DFT results

| compound | system | method | remark | solute binding energy at the most stable site relative to a substitutional site in bulk Mo, negative if bound [eV] |
|---|---|---|---|---|
| Ag-doped Σ11 (332)[1-10] symmetric tilt grain boundary in bcc Mo | solute coverage of one atom per 0.93 nm² | DFT (PBEsol) | the same calculation in r2SCAN missed its lab check | -0.91 |